DFT results

* Ag2S (Cmcm), (102) surface, ending in Ag2S over Ag2S, from the bulk band edges: HSE06 hybrid DFT ionization energy 6.13 eV
* C₆H₇BrN₂O₃Pb (P2₁/c, no. 14), (001) facet, terminated by H over 2 H (out of H₂N), N (out of H₂N), C and C, from the bulk band edges: HSE06 hybrid DFT ionization energy 6.21 eV